Calculated properties

Cd3ZnS3Te (space group P3m1); N12; V/N 25.6 Å³/atom
BiCoO$_6$Sr$_2$ (space group #87); r2SCAN (remark: doubtful); V/N 13.3 Å³/atom
InGaB2P4 (space group C2), Amm2 order; PET-OMat-S (machine-learned potential); V/N 17.0 Å³/atom
ordered Zr$_{0.5}$Ti$_{0.5}$O$_2$ (space group #13), biaxial ε$_∥$ = -3%, (010) plane; r2SCAN; V/N 10.4 Å³/atom
FeAs3O7 (space group C2221); PBEsol (remark: not the ground state); V/N 10.9 Å³/atom
AuPd$_2$Sr$_4$ (space group #160), 75% unlike-species pairs, R3m ordering; PET-OMat-S (machine-learned potential); V/N 31.1 Å³/atom
As$_2$OS$_2$ (space group #12); HSE06+D3; V/N 19.2 Å³/atom
MnFe2PdNi2 (space group P4mm); HSEsol (remark: doubtful: it relaxed to a cell whose proportions differ from the given one's by over 8%); V/N 12.7 Å³/atom